Computed values

compound; space group; system; method; remark; result
HgNb7S16; P2/c; -; r2SCAN+rVV10; the magnetic order is undecided; net spin moment 0.00 μB/atom
Ca2Ir5Ga2(11-29); R-3m; -; r²SCAN; -; surface energy σ 1.65 J/m2
Ti4PbC3; R-3m; -; r²SCAN; -; ΔEf -0.83 eV/atom
Mg4UON4; I4/m; -; r²SCAN; -; "calculated density 6.07 g/cm³; formation energy with respect to competing phases 75 meV/atom; cohesive energy per atom 5.00 eV/atom"
Ac49Ru; R-3m; -; GGA-PBEsol; -; ΔEf 0.05 eV/atom
Cu2Au3; P4_132; -; r²SCAN; -; "calculated density 15.69 g/cm³; formation energy with respect to competing phases 30 meV/atom; cohesive energy per atom 3.63 eV/atom; N(EF) 0.36 per eV per atom"
Ho3ScS6; Ia-3; -; r²SCAN; -; volume per atom 24.1 Å³/atom
Zr15N16; Im-3m; -; r²SCAN; -; ΔEf -1.91 eV/atom
alpha-strontium metasilicate; C2/c; -; HSE; -; calculated VBM–CBM gap 6.47 eV
GdHf6TaO16; P1; -; r²SCAN; -; calculated VBM–CBM gap 4.11 eV
Cs2Mo2O7; P-1; -; r²SCAN; -; net spin moment 0.00 μB/atom
Hf2Nb3Sn2C4; P-3m1; -; r²SCAN; -; net spin moment 0.00 μB/atom
LaCoGe3; I4mm; -; r²SCAN; -; "shear elastic modulus 60 GPa; Young modulus 150 GPa"
CuMnSe2; I-42d; -; r²SCAN; -; "highest magnetic moment on any atom 4.06 μ_B; saturation magnetization 0.53 T; magnitude of the spin polarization at the Fermi level 100 %; energy change from FM to the most stable non-FM ordering 81 meV per magnetic atom"
V2FePd3; P4/mmm; neutral Va_Fe; r²SCAN; -; ΔM_tot per vacancy 4.82 μ_B
Hf3SiC2; P6_3/mmc; dilute-limit O incorporation; r²SCAN; -; "solution energy of O on the C site -4.18 eV; solution energy of O on the C site at saturation 1.44 eV; change in supercell volume on replacing one carbon atom with oxygen -4.2 Å³"